Calculated properties

Ca2Pd4P3 (space group I-4m2)
functional: DFT-r2SCAN
magnetic moment: 0.00 μB per atom

Na2PtP (space group Cmcm)
functional: DFT-PBEsol
magnetic moment: 0.00 μB per atom

thallium antimony sulfide (TlSbS2) (space group P2_1)
functional: DFT-r2SCAN
magnetic moment: 0.00 μB per atom

LiThSi (space group P-62m)
functional: DFT-r2SCAN
remark: the magnetic order is undecided
magnetic moment: 0.09 μB per atom

CsNaO (space group P21/c)
functional: r2SCAN+rVV10
magnetic moment: 0.00 μB per atom

Na3LuF6 (space group R3)
functional: r2SCAN+rVV10
magnetic moment: 0.00 μB per atom

BiCdTe (space group R-3m)
functional: r2SCAN+D4
magnetic moment: 0.00 μB per atom

LiOsBe3Si (space group R3m)
functional: DFT-PBEsol
magnetic moment: 0.00 μB per atom

ThCdSbN (space group P4/nmm)
functional: DFT-HSE06
magnetic moment: 0.00 μB per atom

KIrTe2 (space group P-3m1)
functional: r2SCAN+rVV10
magnetic moment: 0.00 μB per atom

Ru2Ir7C (space group P3m1)
functional: DFT-r2SCAN
magnetic moment: 0.00 μB per atom

Na4SrP2 (space group R-3m)
functional: r2SCAN+rVV10
magnetic moment: 0.00 μB per atom

Rh3BeH (space group P4/mmm)
functional: DFT-PBEsol
magnetic moment: 0.00 μB per atom

Lu2Cd3Sn3 (space group Fmmm)
functional: DFT (LDA)
magnetic moment: 0.00 μB per atom

thorium oxysulfide (ThOS) (space group P4/nmm)
functional: r2SCAN+rVV10
magnetic moment: 0.00 μB per atom

Ba2Au2SiAs (space group P-6m2)
functional: DFT-r2SCAN
magnetic moment: 0.00 μB per atom